First-principles data

NiPt3 in Pmmm, (110) face, 6.6 Å film; EV93; WF: 4.82 eV
GaNb4Ge in P4/mcc, (101) face, 4.0 Å film; HSE06; WF: 4.29 eV
In2AuSc3 in P4/mmm, (101) face, 12.7 Å film; r2SCAN+SOC; WF: 3.68 eV
Rh2Pt in I4/mmm, (100) surface, 9.5 Å film; rev-vdW-DF2; WF: 5.11 eV